Formula	Space group	System	Theory	Remark	ΔE_sub [eV]
hR3-CaSi2	-	As dopant on a Si site, 1/32 substitution	PBEsol+D3(BJ)	doubtful: it includes the strain energy of another functional's geometry	-0.24
WMoN2	P63/mmc	Zr substituting for W, 1 in 8	DFT (LDA)	doubtful: it includes the strain energy of another functional's geometry	-2.67
TiPt3Si4	Pm	Ge dopant on a Si site (site 2 of 4), 1/16 substitution	DFT-PBE	-	0.28
ordered Ta0.5Nb0.5C	Pmma	W dopant on a Nb site, 1/8 substitution	DFT-PBEsol	-	1.12
Au	Fm-3m	Cu substituting for Au, 1 in 27	r2SCAN+rVV10	-	-0.01
Rb3CuO2	P2_1/c	K dopant on a Rb site (site 2 of 3), 1/12 substitution	MACE-MPA-0 (machine-learned potential)	-	-0.07
MnPtSb	F-43m	Sn dopant on a Sb site, 1/8 substitution	DFT-PBE	-	0.01
Ge9Si5	Cm	In dopant on a Si site (site 2 of 5), 1/15 substitution	DFT-PBEsol	doubtful	0.62
Ba3SrSi8	R32	Zn substituting for Si (site 2 of 2), 1 in 16	MS2	doubtful: it includes the strain energy of another functional's geometry	0.23
ordered Si0.5Ge0.5	P3m1	Bi dopant on a Ge site, 1/18 substitution	PET-MAD-S 1.6 (machine-learned potential)	-	1.45
PbFBr	P4/nmm	S dopant on a Br site, 1/8 substitution	PET-OMat-S+D3(BJ) (machine-learned potential)	-	2.18
CsCl-type ScAl	-	In dopant on an Al site, 1/16 substitution	SevenNet-0 (machine-learned potential)	-	0.10
TaRu2Al	P4/mmm	Mo dopant on a Ta site, 1/8 substitution	DFT-r2SCAN	doubtful: it includes the strain energy of another functional's geometry	1.59
TiSiC2	R3m	Sb dopant on a Si site, biaxially strained by -1% in the ordered crystal's own (0001) plane, 1 out of 16	DFT-PBEsol	-	2.61
TiS2	-	In dopant on a Ti site in a sheet, 1/12 substitution	DFT (LDA)	-	3.92
Ge2SbGaTe5	P3m1	Bi substituting for Sb, 1 in 4	DFT-r2SCAN	doubtful: it includes the strain energy of another functional's geometry	-0.25